Crystal & Symmetry & Case & Theory & Remark & Result \\
\hline
Al3Sc & No. 221 & L12, pulled along [210], free to relax laterally and in shear & RPBE & not checked against measurements & engineering tensile strain at peak stress 17.5 % \\
(01-12) surface of InF3 & - & reaction In(OH)3* → In vacancy + In(OH)3(g) at a top In atom (originally bonded to 6 F), 1.17 nm^2 surface supercell & RPBE//r2SCAN+rVV10 & not checked against measurements & desorption energy of the etching product 3.51 eV \\
the aqueous cleavage of the W-N bond of WO2(OH)-NHWO2OH (a cluster model of the oxidised surface of a nitride of W) by HF2⁻ & - & 3 further explicit waters, etchant at 1 mol/L, a path on which the metal first binds the new group & PBE0-D3(BJ)/SMD//B3LYP-D4 & this method missed its lab check; includes the metal's uptake of water; the metal may hold too few waters; forms with a further bridge, which can be much lower, were left out & reactant-complex free energy at 25 °C, referenced to the free reactants -40.9 kJ/mol; G(TS1) − G(separated reactants) for W–F bond formation with H transfer at 25 °C -19.0 kJ/mol; Gibbs energy with respect to the infinitely separated reactants of the intermediate with the bond intact and a new group other than water coordinated to the metal at 25 °C -66.6 kJ/mol; Gibbs free energy of TS2 (W–N bond cleavage) relative to the separated reactants at 25 °C -48.0 kJ/mol; G_rel of the product complex (25 °C, reference: infinitely separated reactants) -139.3 kJ/mol \\
HfC & No. 225 & Ir-on-C substitution & r²SCAN & not checked against measurements & dissolution energy of Ir with bulk Ir and diamond as reference states 5.50 eV \\
amorphous In-Zn oxide (In:Zn = 1:5) & - & Zn atom (bonded to 4 O; 3.56 Å from the defect) at an O vacancy (charge 0; the missing O was bonded to 2 In and 2 Zn; nearest metals Zn at 1.7 Å, In at 1.9 Å, In at 2.3 Å, Zn at 2.3 Å and Zn at 2.9 Å) & r²SCAN & such values missed their lab check; a learned potential made the glass; it may ionize in a larger cell & nuclear quadrupole coupling constant C_Q of ⁶⁷Zn 18.6 MHz; quadrupole asymmetry parameter η 0.78 \\
zinc-blende GaSb & F-43m & interstitial Al, charge +1, no free-carrier scattering, 1e20 defects/cm³, 300 K, relaxation-time approximation & r2SCAN + T-matrix and Boltzmann transport & this method missed its lab check on dopants that give free carriers; the defect's scattering is probably a little low & vibrational frequency below which modes carry 50% of the phonon heat flux 1.0 THz; MFP at the 50% point of the phonon thermal conductivity accumulation function 540 nm \\
the reaction Ir(CH2CHCH2)3* → Ir(CH2CHCH2)2(CH2CHCH)* + H* on Ir(111) precovered with 5.6 NH per nm² & - & 1.61 nm² cell & RPBE//rev-vdW-DF2 & the layer has a lower arrangement that the search missed; the search may have missed a lower arrangement of the layer; the reactant is unbound in this method, so this means little & energy barrier for the surface reaction from the adsorbed initial state 1.26 eV \\
ferroelectric orthorhombic HfO2 & - & Fe-on-Hf substitution & HSE06 & less sure for a partly filled d or f shell; the host's gap may be too narrow; this method missed its lab check & transition level ε(0/1−) measured from the VBM 0.83 eV; transition level ε(0/1−) measured down from the CBM 5.27 eV; transition level ε(1−/2−) measured from the VBM 3.44 eV; transition level ε(1−/2−) measured down from the CBM 2.65 eV \\
TiSi2 & No. 70 & isolated 1.24 nm thick (111) slab, a < b < c setting, 20 atomic layers, Si-terminated on both faces with the cut 0.28 Å above the next Si layer, ordered O adlayer of 4.4 atoms/nm² on the top face, 300 K, current along [10-1] & RPBE on rescaled r2SCAN geometries & not checked against measurements; partly reconstructed from the ideal cut & G_ball/W (ΔE_F = -0.2 eV) 6.88 G₀/nm; G_ball/W (ΔE_F = -0.1 eV) 6.20 G₀/nm; G_ball/W (ΔE_F = +0.1 eV) 5.19 G₀/nm; G_ball/W (ΔE_F = +0.2 eV) 4.61 G₀/nm \\
a-In–Ga–Zn–O with cation ratio In:Ga:Zn = 4:2:3 & - & O atom (bonded to 3 In and 1 Zn; 3.63 Å from the defect) at an O vacancy with one H 3.4 Å away (charge -1; as H on metal; the missing O was bonded to 1 In, 1 Ga and 2 Zn; the metals nearest to the vacant site are In at 1.4 Å, In at 2.1 Å, In at 2.1 Å, Zn at 3.0 Å and Ga at 3.4 Å) & LAK on r2SCAN geometries & such values missed their lab check; a learned potential made the glass; metals trap two of the electrons, and in HSE06 such forms are almost never as stable as charge +1 & ¹⁷O quadrupole coupling C_Q (eQV_zz/h) -2.19 MHz \\
CH3OH on the (100) surface of rhodium & - & - & rev-vdW-DF2 & this method missed its lab check on binding energies & G_ads (harmonic), 10 Pa, 200 °C 0.48 eV; G_ads (harmonic), 10 Pa, 300 °C 0.71 eV; G_ads (harmonic), 10 Pa, 400 °C 0.93 eV \\
an α-In2Se3-type monolayer of GaInTe3 (Te-Ga-Te-In-Te from the bottom) & - & the polar form is the one with its fourfold metal below, in the reversed form with its fourfold metal above, on the polar form's lattice & HSE06 on r2SCAN+rVV10 geometries & not checked against measurements; the reversed form is unstable & relative energy (polar phase set to zero) 342.70 meV per 5-atom cell; electrostatic potential difference (top vacuum minus bottom vacuum) 0.838 V \\